Simulation summary

interstitial Te inside the layer in free-standing monolayer 2H-MoTe2 by rev-vdW-DF2 => favoured charge state q for E_F in the middle of the gap 0.00 e
slab model of the monoclinic HfO₂ (1̄11) surface (P21/c, free-standing, 5 cation layers), relaxed in-plane lattice parameters, as-cut surface areas, clean surfaces by one-shot HSE06 on r2SCAN+rVV10 orbitals and geometries (remark: not checked against measurements) => surface formation energy (mean of both faces) 1.1 J/m^2, E_rel (reference: bulk monoclinic P21/c) 300.4 meV per cation
bare (0001) face of ruthenium, H2O adsorbed on a full inhibitor layer of bis(dimethylamino)dimethylsilane (bound by SiMe2(NMe2)2 → SiC6H17N2* + ½ H2; 1.9 per nm²), in-plane cell area 1.57 nm² by RPBE//r2SCAN+rVV10 (remark: r2SCAN+rVV10 missed its lab check on layers' densities and losses; the reference surface relaxed to a lower form) => non-dissociative adsorption energy (negative if bound) 0.24 eV
amorphous form of InGaZnO₄, Ga atom (bonded to 4 O; 3.80 Å from the defect) at an O vacancy (charge 0; the missing O was bonded to 2 In and 1 Zn; nearest metals Zn at 1.7 Å, In at 1.8 Å, In at 2.2 Å, Zn at 2.7 Å and Zn at 3.1 Å) by HSE06 on r2SCAN geometries (remark: such values missed their lab check; a learned potential made the glass) => ⁷¹Ga quadrupole coupling C_Q (eQV_zz/h) 14.7 MHz
beta-Si₃N₄ (0001) (clean surface), surface N atom (bonded to 3 Si; 1.7 Å below the surface's top heavy atom; N-Si 1.70 to 1.75 Å; one of 9 alike) by HSE06 ΔSCF on r2SCAN+rVV10 geometries (remark: its lab check passed, but had no case like this; the surface is metastable, as it has a lower form) => N 1s binding energy (referenced to the vacuum level, calibrated to one measured line) 403.02 eV
Ta(NtBu)(NEt2)3 adsorbed on Si(100)-(2×1), with one OH and one H on each dimer, and every OH on the same side of the row, coverage 0.42 per nm², intact by HSE06-D3//r2SCAN+rVV10 (remark: not checked against measurements; at best metastable, as a reacted form is lower in r2SCAN+rVV10) => E_slab+ads − E_slab − E_ads,free -1.12 eV
wurtzite AlN (space group P63mc), Re on Al's site by DD-RSH-CAM => maximum stable charge state 4 e
gas-phase reaction ZnCp2 → ZnCp + Cp by a collision-limit estimate on ωB97M(2)//PBE0-D3(BJ) (remark: not checked against measurements) => upper limit of log10 k∞ (k∞ in s⁻¹) at 200 °C -9.4, upper limit of log10 k∞ (k∞ in s⁻¹) at 300 °C -4.4, upper limit of log10 k∞ (k∞ in s⁻¹) at 400 °C -1.0
wet-chemical Si-H bond oxidation by aqueous H₂O₂ in a Si(SiH₃)₂(OH)-H cluster representing silicon, 3 additional explicit water molecules, 1 M etchant, single-step oxidation, alternative to the lowest pathway found by DLPNO-CCSD(T)/CBS//B3LYP-D4 plus ωB97M-V/SMD solvation (remark: this method missed its lab check) => ΔG‡ at 25 °C (maximum rise in G from the reactants or any prior minimum) 141.4 kJ/mol
amorphous form of In₂O₃, 72 In atoms, quenched sample no. 2, free of defects by LAK on r2SCAN geometries (remark: such values missed their lab check, which had only other elements; a learned potential made the glass) => ¹¹⁵In C_Q magnitude averaged over all sites 197 MHz, average magnitude of C_Q(¹¹⁵In) for the 41 In atoms bonded to 5 O 207 MHz, average magnitude of C_Q(¹¹⁵In) for the 28 In atoms bonded to 6 O 183 MHz
perovskite SrTiO₃ with 1 Ti replaced by Hf in a supercell of 4 formula units, (001) epitaxy on SrVO₃, misfit fully accommodated elastically, film symmetry P4 by DFT-PBEsol (remark: not checked against measurements; for one orientation of the dopants) => energy of the strained cell relative to the stress-free cell 87.8 meV per formula unit, mean in-plane stress σ_∥ (tension positive) -8.8 GPa, in-plane biaxial strain (tensile positive) -3.33 %
AlCl₃ adsorbate on the clean (111) surface of palladium, adsorbed as the whole molecule, 0.95 per square nanometre by rev-vdW-DF2 (remark: the same calculation in r2SCAN+rVV10 missed its lab check) => adsorption energy relative to ½ Al₂Cl₆ -1.33 eV
alpha-quartz silica, C on the Si site adjacent to Cu at an interstitial site, charge 0, spin 1/2, about C2 symmetry, nucleus: O with 1 Si at 1.58 Å and 1 Cu at 1.78 Å, 1.78 Å from the atom with the most spin, mean of 2 alike by r2SCAN on HSE06 geometries => electric quadrupole interaction constant eQV_zz/h of O-17 -3.56 MHz, spin density integrated over the atom's Voronoi cell 0.085 electrons
reaction CF₃O(g) + e⁻ → COF₂(g) + F⁻(g), parent molecule: trifluoromethoxy radical by ωB97M-V//ωB97X-D3(BJ) (remark: not checked against measurements) => thermodynamic threshold energy at 0 K -2.25 eV
second transition state in the aqueous cleavage of the Ge-O bond of Ge(OH)3-OSiH3 (a cluster model of SiGe's oxide) by HO2⁻ (keeping its O-O bond), 3 further explicit waters, etchant at 1 mol/L, associative path; at this point: Ge-O breaks by B3LYP-D4/C-PCM => Ge–O(leaving group) distance 2.597 Å, magnitude of the imaginary wavenumber 82 1/cm
the gas-phase ligand exchange NbCl5 + SiH2Cl2 → NbHCl4 + SiHCl3 by ωB97X-D3(BJ) => first reactant's reacting Nb–Cl bond length 2.30 Å, first-reactant Mayer bond order for the Nb–Cl bond that undergoes reaction 1.13, Hirshfeld stockholder charge of the first reactant's niobium atom 0.74 e, reacting Si-H bond distance in reactant 2 1.47 Å, Mayer bond index for the Si-H bond that reacts in the second reactant 0.94, Hirshfeld charge on Si in the second reactant 0.35 e
Al₃Zr (zirconium trialuminide) (space group I4/mmm), Si on the Zr site, D0₂₃ structure by RPBE + defect scattering theory (remark: not checked against measurements) => Δρ_0,avg/c in the dilute limit 23.9 μΩ cm per at.%
amorphous In-Ga-Zn oxide (In:Ga:Zn = 10:1:1), In atom (bonded to 5 O; 3.19 Å from the defect) at interstitial H (charge +1; as a hydroxyl; nearest metals Zn at 2.2 Å, In at 2.6 Å, In at 2.7 Å, In at 2.8 Å and In at 2.9 Å) by LAK on r2SCAN geometries (remark: such values missed their lab check, which had only other elements; a learned potential made the glass) => quadrupole coupling constant C_Q of ¹¹⁵In -320 MHz
Al₃Pt₂ (space group P3̄m1), randomly placed Al atoms on Pt sites, 15% of Pt sites, equivalent to 6.0 per 100 total lattice sites by DFT-PBEsol => root-mean-square displacement of atoms from their ideal lattice positions 0.16 Å, largest principal strain against the perfect crystal at equal volume (in any cell, uncertain by up to 2 points) 1.1 %
removal of one chlorine atom from an isolated ReCl₂ molecule to leave ReCl by ωB97M-V//ωB97X-D3(BJ) (remark: not checked against measurements; includes a large, rough spin-orbit shift; a ground state's spin is unsure) => bond dissociation energy at 0 K 4.25 eV
aqueous cleavage of the Si-O bond of SiF3-OSiH3 (a cluster model of SiO2) by water (helped by NH4⁺), 3 additional explicit H₂O, etchant at 1 mol L⁻¹, associative reaction path by r2SCAN-D4/SMD//B3LYP-D4 (remark: this method missed its lab check) => Gibbs free energy of the reactant complex relative to the separated reactants at 25 °C 25.2 kJ/mol, ΔG‡(TS1) vs. separated reactants (Si–O formation, 25 °C) 33.9 kJ/mol, free-energy difference at 25 °C (first intermediate, an adduct, minus separated reactants) 6.6 kJ/mol, ΔG‡(TS2, H transfer) measured from the separated reactants at 25 °C 9.2 kJ/mol, ΔG of the second intermediate vs. separated reactants (adduct, 25 °C) 10.1 kJ/mol, Gibbs free energy of TS3 (H transfer) relative to the separated reactants at 25 °C 32.4 kJ/mol
pair of neutral Ga and Sb atoms in vacuum, lowest-energy state found, separate α and β spatial orbitals by scalar-relativistic r2SCAN => spin-squared expectation value ⟨S²⟩ at 1.3 Å 0.00, spin-squared expectation value ⟨S²⟩ at 1.4 Å 0.00, spin-squared expectation value ⟨S²⟩ at 1.5 Å 0.00, spin-squared expectation value ⟨S²⟩ at 1.6 Å 0.00, spin-squared expectation value ⟨S²⟩ at 1.8 Å 0.00, spin-squared expectation value ⟨S²⟩ at 2 Å 0.00
gas-phase reaction As(OiPr)3 → AsH(OiPr)2 + Me2CO by ωB97M-V//PBE0-D3(BJ) (remark: not checked against measurements) => enthalpy of activation at 298 K (one step) 205.9 kJ/mol, ΔG^‡ for one step at 298 K, 1 bar 209 kJ/mol, ΔG^‡ for one step at 500 K, 1 bar 210 kJ/mol, ΔG^‡ for one step at 700 K, 1 bar 210 kJ/mol
SiC (silicon carbide) (space group P6₃mc), interstitial He at the triple Shockley stacking fault (5,3) on (0001), charge state 0 in 4H, measured from its energetically preferred site in the bulk crystal, Zhdanov numbers listed towards the Si-terminated face by PBEsol on rescaled r2SCAN geometries (VASP) (remark: not checked against measurements) => site energy at 0.3 Å from the fault center toward the anion face, next to 4 Si 0.540 eV, site energy at 2.4 Å from the fault center toward the cation face, next to 3 Si and 3 C -0.005 eV
Si(OH)₃-N(SiH₃)₂ dissolved in water, pre-attack state, target bond denoted by the dash by ωB97M-V/SMD//B3LYP-D4 => Si-N Wiberg bond order (bond to the leaving group) 0.74, q_IAO(central Si) 1.90 e, intrinsic atomic orbital (IAO) charge of the departing nitrogen -1.35 e, HOMO energy -9.952 eV, energy of the lowest unoccupied molecular orbital (which may be diffuse) 0.668 eV
transition state of the gas-phase reaction CoCp(CO) + B(OH)(OSiH3)2 → CoH(OB(OSiH3)2)Cp(CO), triplet path; second reactant: a molecular model of boron's hydroxyl; surface modeled: silica by ωB97X-D3(BJ) => breaking H–O bond length 1.62 Å, breaking-bond H-O MBO 0.12, bond-forming Co···H distance 1.46 Å, Co–H Mayer bond order (forming bond) 0.69, bond-forming Co···O distance 2.10 Å, Co–O Mayer bond order (forming bond) 0.48
amorphous In-Ga-Zn oxide (In:Ga:Zn = 1:3:2), O atom (neighbours Ga at 1.88 Å (which has 3 O), Ga at 1.96 Å (4 O), In at 2.24 Å (6 O), In at 2.43 Å (6 O); 2.19 Å from the defect) at an O vacancy holding one H (charge +1; as H on metal; the missing O was bonded to 2 Ga and 1 Zn; nearest metals Ga at 1.7 Å, Zn at 1.9 Å, Ga at 2.1 Å, Ga at 2.9 Å and In at 3.5 Å) by DFT-r2SCAN (remark: such values missed their lab check; a learned potential made the glass) => C_Q(¹⁷O) 2.08 MHz, asymmetry parameter of the nuclear quadrupole interaction 0.23
an isolated pair of neutral Mo and Te atoms, lowest electronic state found, head-on collision, by centre-of-mass energy by scalar-relativistic CCSD(T) (remark: not checked against measurements) => closest-approach distance at 1000 eV 0.708 Å, closest-approach distance at 3000 eV 0.507 Å
gas-phase dissociation Cu(OMe)2⁺ → Cu(OMe) + OCH3⁺ (rearranged) by ωB97M-V//ωB97X-D3(BJ) (remark: not checked against measurements; the double hybrid and the other functionals disagree; a ground state's spin is unsure) => ΔE of dissociation at 0 K 0.94 eV
NH₂N on Mo(321) by rev-vdW-DF2 => net adsorbate charge (Bader partitioning of the electron density) -0.83 e, work function shift on adsorption at 1 adsorbate per 1.11 nm² -0.45 eV, maximum harmonic vibrational wavenumber of the adsorbate 3403 1/cm
Si-Si dimer bond cleavage step of silicon etching by aqueous OH⁻ (modeled at Si(OH)-Si in a cage of nine Si atoms cut from Si(100) and capped with H), direct mechanism with no adduct intermediate, 3 additional explicit waters, etchant concentration 1 mol/L by ωB97M-V/C-PCM//B3LYP-D4 (remark: this method missed its lab check; a lower path may exist) => ΔG‡ at 25 °C (maximum rise in G from the reactants or any prior minimum) 64.1 kJ/mol, base-10 logarithm of the per-bond Eyring rate in s⁻¹ at 25 °C and an etchant concentration of 1 mol L⁻¹ 1.6
hydroxylated β-Ga2O3(010), with 5.8 terminal OH and 5.8 bridging OH per nm², etch step HCl(g) → Cl (on 1 Ga) + H (on 1 OH) (HCl splitting its H-Cl bond, starting over Ga and O), 1.37 nm² cell by RPBE//r2SCAN+rVV10 (remark: not checked against measurements) => adsorption energy ΔE_ads of the unreacted species (more negative = more strongly bound) 0.20 eV, ΔE (separated reactants → product) -0.25 eV, energy of the same dissociation (from the separated reactants to its lowest product found, which may be bonded otherwise than in the equation) -0.46 eV